Computed values

| Formula | Symmetry | System | Theory | Remark | Nuclear quadrupole coupling e²qQ/h of ⁵³Cr [MHz] | Asymmetry of the EFG tensor |
|---|---|---|---|---|---|---|
| HfZrO4 | Pc, No. 7 | Cr-for-Hf substitution (CrHf), polar orthorhombic phase, Hf and Zr in alternate (001) planes, charge 0, spin 1, about C1 symmetry, nucleus: Cr with 6 O at 1.79 to 2.15 Å, part of the defect and with the most spin | hybrid DFT (HSE06) | not checked against measurements | 25.8 | 0.75 |